We ran rev-vdW-DF2//r²SCAN+rVV10 on the reaction Si2H6(g) → SiH3* + SiH3* (dissociative adsorption; the two halves go to neighbouring atoms of two dimers in one row) at whichever two nearby dimer atoms give the lowest path (bare Ge and bare Ge) on clean Si(001)-2×1, with its top two layers of Ge (2.36 nm² cell) (remark: r2SCAN+rVV10 missed its lab check on barriers) and found that its activation barrier (from the adsorbed state) is 1.01 eV, its transition-state energy (relative to the separated reactants) is 0.54 eV, its reverse barrier is 1.91 eV and its overall barrier (largest rise from any state to a later one) is 1.01 eV. We ran HSE06-D3(BJ)//r²SCAN+rVV10 on the reaction Ge2H6(g) → GeH3* + GeH3* (dissociative adsorption; GeH3 goes to the Si rest atom and GeH3 to the Si adatom) at an adatom and the nearest rest atom (bare Si and bare Si) on clean Si(111)-2×2 with adatoms (1.54 nm² cell) (remark: r2SCAN+rVV10 missed its lab check on barriers) and found that its activation barrier (from the adsorbed state) is 0.52 eV, its transition-state energy (relative to the separated reactants) is -0.06 eV, its reverse barrier is 2.41 eV and its overall barrier (largest rise from any state to a later one) is 0.52 eV. We ran HSE06-D3(BJ)//r²SCAN+rVV10 on the reaction H* + H* → H2(g) (recombinative desorption) at the two atoms of one dimer (Si-H and Si-H) on otherwise clean Si0.25Ge0.75(001) 2×1 surface (2.51 nm² cell) (remark: r2SCAN+rVV10 missed its lab check on barriers; one random arrangement of the alloy) and found that its activation barrier is 2.42 eV and its reverse barrier (from the adsorbed products) is 0.53 eV. We ran HSE06-D3(BJ)//r²SCAN+rVV10 on the reaction SiCl3CH3(g) → SiCl2CH3* + Cl* (dissociative adsorption; SiCl2CH3 goes to the C atom and Cl to the Si atom) at an atom of a step's edge and the lower terrace's nearest (bare Si and bare C) on otherwise hydrogen-covered (000-1) face of 4H-SiC with bilayer steps (2.62 nm² cell) (remark: r2SCAN+rVV10 missed its lab check on barriers) and found that its activation barrier (from the adsorbed state) is 0.38 eV, its transition-state energy (relative to the separated reactants) is -0.41 eV, its reverse barrier is 1.15 eV and its overall barrier (largest rise from any state to a later one) is 0.38 eV. We ran r²SCAN+rVV10 on the reaction RuO3(OH)* + H2 → RuHO2(OH)2* on amorphous HfO2 with 6.7 OH per nm², carrying the product of O-H* + RuO4 → O-RuO3(OH)* (1.19 nm² cell) (remark: not checked against measurements; its electronic state is in doubt; one patch of a glass that a learned potential made; other bonds change too) and found that its activation barrier (from the adsorbed state) is 1.90 eV and its transition-state energy (relative to the separated reactants) is 1.78 eV. When the etch step *WO2F + *F → WO2F2(g) (the W is an adatom, and takes F from the terrace) on W(110) with a terrace F density of 3.5 per nm² (1.13 nm² cell) is calculated with RPBE//r²SCAN+rVV10 (remark: not checked against measurements; other bonds change too; the saddle may be that of another motion), the activation barrier is -0.05 eV, the reverse barrier (from the adsorbed products) is 0.03 eV and the overall barrier (largest rise from any state to a later one, desorption included) is 2.48 eV. We ran HSE06-D3(BJ)//r²SCAN+rVV10 on the etch step (*O)2SiF(OH) + HCl(g) → (*O)2SiClF + H2O(g) (HCl replacing OH) on low-quartz SiO2 (0001) surface covered with geminal silanols at 9.7 OH groups per nm² (1.44 nm² cell) (remark: r2SCAN+rVV10 missed its lab check on barriers) and found that its activation barrier (from the adsorbed state) is 1.15 eV, its transition-state energy (relative to the separated reactants) is 0.85 eV, its reverse barrier (from the adsorbed products) is 0.73 eV and its overall barrier (largest rise from any state to a later one, desorption included) is 1.15 eV. We ran rev-vdW-DF2//r²SCAN+rVV10 on the etch step *TaO + *Cl → TaOCl(g) (the Ta is an adatom, and takes Cl from the terrace) on Ta(110) with 3.3 Cl per nm² on its terrace (1.23 nm² cell) (remark: not checked against measurements; a higher saddle may lie on the way) and found that its activation barrier is 0.33 eV and its reverse barrier (from the adsorbed products) is 0.07 eV. When the reaction Mo(C6H6)2 → C12H11Mo* + H* (by C-H scission) on bare Ru(0001) surface (1.01 nm² cell) is calculated with rev-vdW-DF2//r²SCAN+rVV10 (remark: r2SCAN+rVV10 missed its lab check on barriers; crowded by its periodic images; the adsorbed molecule has a nearly broken bond), the activation barrier (from the adsorbed state) is 1.13 eV. When the reaction Hf(MeCp)2Me(OMe) → Hf(MeCp)2(OMe)* + Me* (Hf(MeCp)2Me(OMe) = methoxo(methyl)bis(methylcyclopentadienyl)hafnium) on Cu2O(100) with 5.6 bridging OH per nm² (a model of copper's native oxide) (1.43 nm² cell) is calculated with HSE06-D3(BJ)//r²SCAN+rVV10 (remark: r2SCAN+rVV10 missed its lab check on barriers), the activation barrier (from the adsorbed state) is 1.12 eV and the transition-state energy (relative to the separated reactants) is -0.21 eV. When the etch step *ZrF5 + *O + HF(g) + H2O(g) → *ZrF5-F + *O-H + H2O(g) (HF splitting its H-F bond over ZrF5 and O, with H2O as the proton's relay) on fluorinated m-ZrO2(-111) with 18.0 F/nm² (1.33 nm² cell) is calculated with HSE06-D3(BJ)//r²SCAN+rVV10 (remark: not checked against measurements; a barrierless path may exist; a higher saddle may lie on the way; other bonds change too; the saddle covers only a later part of the step; the saddle may be that of another motion; the surface is metastable, as it has a lower form), the activation barrier (from the start of the path) is 1.26 eV, the transition-state energy (relative to the separated reactants) is -0.50 eV and the overall barrier (largest rise from any state to a later one, desorption included) is 1.99 eV. We ran rev-vdW-DF2//r²SCAN+rVV10 on the reaction Ti(NMe2)4 → C8H23N4Ti* + H* (by C-H scission; Ti(NMe2)4 = tetrakis(dimethylamido)titanium) on bare Co(0001) surface (0.84 nm² cell) (remark: r2SCAN+rVV10 missed its lab check on barriers; crowded by its periodic images) and found that its activation barrier (from the adsorbed state) is 0.47 eV and its transition-state energy (relative to the separated reactants) is -1.32 eV. When the reaction O-H* + MoOCl4 → O-MoOCl3* + HCl (first ligand exchange) on (0001)-oriented α-Al2O3 with a hydroxylated surface, 15.3 bridge-bonded OH per nm² (1.37 nm² cell) is calculated with HSE06-D3(BJ)//r²SCAN+rVV10 (remark: r2SCAN+rVV10 missed its lab check on barriers; a lower path may exist), the activation barrier (from an intermediate) is 0.50 eV, the transition-state energy (relative to the separated reactants) is -0.55 eV, the reverse barrier (from an intermediate) is 0.80 eV and the overall barrier (largest rise from any state to a later one, desorption included) is 0.85 eV. When the reaction Hf-O + HF → Hf-F + H-O of one molecule with one Hf-O bond in glassy Hf2Si2O5N2 (at the bond with the lowest transition state found) is calculated with r²SCAN on r²SCAN+rVV10 geometries (remark: barely checked against measurements; a learned potential made the glass; probably about 0.2 eV too low, to judge by coupled cluster on molecules; the search is unsure in glasses with a metal; the molecule may have easier ways to react; the attacked bond doesn't fully break), the activation barrier (from the molecule's lowest state beside the bond) is 0.11 eV. When the ligand transfer F* + SiHCl(CH3)2 → Cl* + SiHF(CH3)2, which hands Cl to a top Al atom (originally bonded to 5 F) on α-AlF3(01-12) (CN = 5 site) (1.92 nm² cell) is calculated with HSE06-D3(BJ)//r²SCAN+rVV10 (remark: r2SCAN+rVV10 missed its lab check on barriers), the activation barrier (from the adsorbed state) is 0.64 eV, the transition-state energy (relative to the separated reactants) is -0.41 eV and the reverse barrier (from the adsorbed products) is 0.44 eV. We ran r²SCAN+rVV10 on the etch step *IrCl2 + *Cl → IrCl3(g) (the Ir is an adatom, and takes Cl from the terrace) on Ir(111) with a terrace Cl density of 1.0 per nm² (1.02 nm² cell) (remark: not checked against measurements; a lower path may exist; a structure isn't fully relaxed; other bonds change too) and found that its activation barrier (from the start of the path) is 0.49 eV and its reverse barrier (from the adsorbed products) is 0.08 eV.